DFT results

| formula | space group | system | functional | remark | result |
|---|---|---|---|---|---|
| Ni4/W(110) | - | without surface reaction | RPBE | the same calculation in r2SCAN+rVV10 missed its lab check | energy of the heaped or upright form less the flat-lying form 1.70 eV |
| reaction Mo(N(CH3)2)2* → Mo(N(CH3)2)* + N(CH3)2* on Mo/N-terminated β-Mo2N(001) | - | - | rev-vdW-DF2 | this method missed its lab check; the saddle has no imaginary mode on a rigid slab; an earlier saddle may be higher | forward barrier Ea,fwd, referenced to the adsorbed reactant 1.11 eV |
| gaseous Ru(C2H4)(CO)2⁺ | - | doublet, cation of: dicarbonyl(ethylene)ruthenium | ωB97X-D3(BJ) | - | q_Hirshfeld(Ru) 0.55 e; q_Hirshfeld(C2H4) 0.23 e; lowest CO ligand charge (Hirshfeld) 0.09 e; most positive Hirshfeld charge on a single CO ligand 0.14 e; Hirshfeld spin on Ru 0.97; Hirshfeld spin population on the ethylene ligand 0.02 |
| tin atom replacing tungsten next to a missing selenium atom in a free-standing 2H-WSe2 monolayer | - | - | dielectric-dependent range-separated hybrid r²SCAN | such values missed their lab check | trap level Et − Ev (0/+) 0.41 eV; trap depth Ec − Et (0/+) 2.17 eV; defect level ε(+1/0) with respect to the vacuum level -5.36 eV; trap level Et − Ev (-/0) 1.28 eV; trap depth Ec − Et (-/0) 1.30 eV; defect level ε(0/-1) with respect to the vacuum level -4.49 eV |
| Ta adatom on the mixed Si/Ta-terminated Ta2Si(101) surface (CuAl2 structure) | - | ideal surface with the energetically preferred termination | r2SCAN | not checked against measurements; its lowest form is Ta on Si's site plus Si adatom; this ideal face wouldn't be stable in equilibrium | Vineyard attempt frequency along [-1-11] 57 THz; size of the imaginary frequency along the reaction coordinate at the transition state, migration along [-1-11] 1.2 THz |
| gaseous Ti(GeH3)Cl3 | - | name: trichloro(germyl)titanium | ωB97M-V//ωB97X-D3(BJ) | - | contribution of titanium 3d atomic orbitals to the molecular orbital holding the excess electron in the relaxed anion 81 %; contribution of chlorine 3p atomic orbitals to the molecular orbital holding the excess electron in the relaxed anion 12 %; contribution from outside the free atoms' occupied shells to the extra electron's orbital in the optimised anion 7 %; RMS radius of the excess-electron orbital in the relaxed anion 1.2 angstrom |
| the aqueous cleavage of the Hf-O bond of HfF3-OSi(OH)3 (a cluster model of a silicate of Hf) by HF2⁻ | - | 3 further explicit waters, etchant at 1 mol/L, a path on which the metal first binds the new group | ωB97M-V/SMD//B3LYP-D4 | this method missed its lab check; the metal has fewer neighbors than in many solids, so may react far more easily than its film; the metal may hold too few waters; ωB97M-V's barriers on metals are below measured ones; forms with a further bridge, which can be much lower, were left out | free energy of activation ΔG_act (25 °C, max. rise from reactants or any prior minimum) 40.2 kJ/mol; log10 of the reaction rate per bond in 1/s from the Eyring equation at 25 °C with 1 M etchant 5.8 |
| Ru2Al3 | I4/mmm | Mg on Al's site, the 2a Al site | PBEsol + defect scattering theory | not checked against measurements | Tr(Δρ0)/(3c) (c → 0) 1.92 μΩ cm per at.% |
| aqueous-phase B–O bond-breaking reaction between HF and [BF3-OH]⁻ | - | direct reaction in 1 M etchant without forming an adduct, 3 extra explicit solvent waters | LC-ωPBE-D3(BJ)/SMD//B3LYP-D4 | this method missed its lab check | ΔGRC relative to isolated reactants (T = 25 °C) 18.2 kJ/mol; Gibbs energy at 25 °C of the activated complex (forming B···F, breaking B···O) minus that of the isolated reactants 119.7 kJ/mol; relative Gibbs energy of the post-reaction complex (25 °C, separated reactants as zero) 2.6 kJ/mol |
| near-interface regular Si-Si bond in Si4O5N2 on Si(001) | - | 1.0 Å into the Si from interface 1, total charge 0, reaction: Si-Si + HF → Si-F + H-Si | RPBE + transition-state theory with a kT/h prefactor | one path at one site in one model; not checked against measurements | decadic logarithm of the forward rate constant in 1/s, corrected for zero-point energy, at 125 °C -2.7; decadic logarithm of the forward rate constant in 1/s, corrected for zero-point energy, at 400 °C 3.9; log10 of the backward rate constant in s⁻¹, including ZPE correction, at 125 °C -7.1; log10 of the backward rate constant in s⁻¹, including ZPE correction, at 400 °C 1.3 |
| amorphous In-Ga-Zn oxide (In:Ga:Zn = 3:1:2) | - | O atom (of a hydroxyl; neighbours In at 2.21 Å (which has 5 O), In at 2.26 Å (6 O), In at 2.37 Å (6 O); H at 0.966 Å; 0.97 Å from the defect) at interstitial H (charge +1; as a hydroxyl; nearest metals Ga at 2.7 Å, In at 2.8 Å, In at 2.8 Å, In at 2.8 Å and Zn at 2.9 Å) | HSE06 on r²SCAN geometries | such values missed their lab check; a learned potential made the glass; includes a lasting rearrangement of the glass | ¹⁷O C_Q -6.93 MHz; asymmetry parameter η of the electric field gradient tensor 0.17 |
| amorphous 1:4:1 indium-gallium-zinc oxide | - | Ga atom (with a share of the trapped electrons; neighbours O at 1.87, 1.89 and 2.08 Å; nearest metal Ga at 2.52 Å; 1.71 Å from the defect) at an O vacancy (charge 0; the missing O was bonded to 3 Ga; nearest metals Ga at 1.6 Å, Ga at 1.7 Å, Ga at 2.4 Å, Ga at 2.8 Å and Ga at 3.2 Å) | LAK on r²SCAN geometries | such values missed their lab check; a learned potential made the glass | ⁷¹Ga NMR quadrupolar coupling parameter C_Q 32.8 MHz; asymmetry parameter η of the electric field gradient tensor 0.78 |
| amorphous In-Ga-Zn oxide (In:Ga:Zn = 4:2:3) | - | In atom (bonded to 5 O; 3.97 Å from the defect) at interstitial H (charge -1; as a hydroxyl; nearest metals Zn at 2.6 Å, In at 2.6 Å, In at 2.7 Å, Ga at 2.8 Å and Ga at 3.1 Å) | r2SCAN | such values missed their lab check, which had only other elements; a learned potential made the glass; it may ionize in a larger cell; metals trap two of the electrons, and in HSE06 such forms are almost never as stable as charge +1 | quadrupole coupling constant C_Q of ¹¹⁵In 313 MHz; asymmetry parameter η of the electric field gradient tensor 0.73 |
| GaN (gallium nitride) | - | substitutional B impurity at the Ga site (BGa), charge 0, C3v symmetry, local vibrational mode: the 3rd highest of 4, 2-fold degenerate, in a phonon gap | r2SCAN | its lab check passed, but had no case like this | harmonic vibrational frequency shift on substituting ¹⁰B for the defect's ¹¹B 4.4 cm⁻¹ |
| monoclinic HfO2 | - | oxygen divacancy (VO–VO), charge -3, spin 1/2, on the O site with 4 Hf at a mean 2.20 Å and the O site with 4 Hf at a mean 2.20 Å, about Ci symmetry, nucleus: Hf with 6 O at 2.06 to 2.28 Å, 3.36 Å from the atom with the most spin, mean of 2 alike | HSE06 | hardly checked against measurements for such a metal; the orbital term is left out, and may be large; the isotropic part lacks core polarization | ¹⁷⁷Hf A-tensor eigenvalue of smallest magnitude 30.7 MHz; ¹⁷⁷Hf principal hyperfine coupling constant (middle by magnitude) 35.1 MHz; ¹⁷⁷Hf A-tensor eigenvalue of largest magnitude 40.5 MHz |
| an extra In atom in amorphous TiN | - | relaxed from the largest voids, mean over sites | PBEsol on r²SCAN geometries | not checked against measurements; a learned potential made the glass; the glass settled further at some sites | solution energy with respect to elemental bulk In 1.03 eV |
| substitutional Cu at the Sc site 2.6 Å below the Al/Sc-terminated Al3Sc(111) surface | - | - | BEEF-vdW on rescaled rev-vdW-DF2 geometries | the same calculation in rev-vdW-DF2 missed its lab check on pure metals | substitution energy E_sub (Cu on the Sc site, elemental solid reference states) 1.99 eV; seg. energy (ref. like site at depth 4.9 Å, negative favors this site) -0.49 eV |
| Mo | No. 229 | vacancy-trapped boron, B coordinated by 13 Mo, vacancy formation energy included, relative to α-rhombohedral boron | r²SCAN+rVV10 on rescaled r²SCAN geometries | not checked against measurements | heat of solution without zero-point correction 2.14 eV |
| IrH(PF3)4 adsorbed on Si-terminated IrSi(011) (axes b < a < c) precovered with 5.1 Cl per nm² | - | surface cell area 1.57 nm² | r²SCAN+rVV10//rev-vdW-DF2 | the same calculation in rev-vdW-DF2 missed its lab check on clean surfaces | adsorption energy, with more negative values meaning stronger binding -0.53 eV |
| one added water molecule (whole or as two hydroxyls) in amorphous In-Zn oxide (In:Zn = 1:5) | - | at a site beside a void where it rests at charge 0 as two hydroxyls, with O bonded to Zn at 1.98 Å, Zn at 2.01 Å, In at 2.25 Å, and O bonded to Zn at 1.98 Å, In at 2.24 Å | DD-PBE0 | a learned potential made the glass; not checked against measurements, and a related check on crystals missed; one site in one model | energy of the dissociated state (two OH groups) relative to the molecular state -0.86 eV |
| reaction C6H6* → cyclo[CCHCHCHCHCH]* + H* on Ru/Si-terminated CsCl-type RuSi(110) | - | - | harmonic transition-state theory on optB88-vdW//rev-vdW-DF2 | the same calculation in rev-vdW-DF2 missed its lab check on barriers; the barrier may be too low, as DFT didn't follow the whole path | log10 of the forward rate constant in s⁻¹ at 200 °C 3.4; log10 of the forward rate constant in s⁻¹ at 300 °C 5.2; log10 of the forward rate constant in s⁻¹ at 400 °C 6.5; 300 °C reverse rate constant per site at unit coverages, log10(k/s⁻¹) 6.7; base-10 logarithm of the reactive sticking coefficient at 300 °C -6.2 |
| gas-phase DEA reaction CBr3I + e⁻ → CBr2I⁻ + Br | - | - | B2GP-PLYP-D3(BJ)//ωB97X-D3(BJ) | not checked against measurements | reaction threshold energy from thermochemistry at 0 K -0.07 eV |
| the aqueous cleavage of the Si-Si bond of Si(OSiH3)2(SiH3)-SiH3 (a cluster model of silicon under its native oxide) by water | - | 3 further explicit waters, in pure water, direct path with no adduct | r²SCAN-D4/SMD//B3LYP-D4 | this method missed its lab check; the change with temperature is unreliable | log10 of the per-bond transition state theory rate in s⁻¹ at 80 °C in pure H2O -1.3; log10 of the per-bond transition state theory rate in s⁻¹ at 160 °C in pure H2O -0.2 |
| gas-phase DEA reaction VOBr2 + e⁻ → VBr2⁻ + O | - | - | ωB97M-V//ωB97X-D3(BJ) | not checked against measurements; unsure, as CCSD(T) disagrees | reaction threshold energy from thermochemistry at 0 K 3.66 eV |